Simulation summary

At the HSE06 on r2SCAN geometries level, an In atom (bonded to 6 O; to 5 O without the defect; 2.85 Å from the defect) at interstitial H (charge +1; as a hydroxyl; nearest metals Zn at 2.3 Å, In at 2.7 Å, In at 2.7 Å, In at 2.8 Å and Zn at 3.0 Å) in non-crystalline InGaZnO4 formed by cooling at 3 kelvin per picosecond (remark: such values missed their lab check, which had only other elements; a learned potential made the glass) shows a ¹¹⁵In NMR quadrupolar coupling parameter C_Q of -204 MHz.